A Ga atom (bonded to 4 O; 3.13 Å from the defect) at interstitial H (charge -1; as H on metal; nearest metals In at 1.7 Å, Ga at 3.1 Å, Ga at 3.5 Å, Zn at 3.7 Å and Ga at 3.7 Å) in a-InGaZnO4 at a low density of 5.24 g/cm³ was studied in r2SCAN meta-GGA (remark: such values missed their lab check; a learned potential made the glass; usually not the lowest form at this charge), where its ⁷¹Ga quadrupole coupling C_Q (eQV_zz/h) equals 17.1 MHz and its asymmetry parameter of the nuclear quadrupole interaction equals 0.33.